Calculated properties

Ge3S2Se (C2/c, monoclinic) was studied in DFT (PBEsol), where its theoretical E_gap equals 0.00 eV.

Within DFT (PBEsol), antifluorite dicalcium stannide is found to have a heat of formation of -0.64 eV/atom.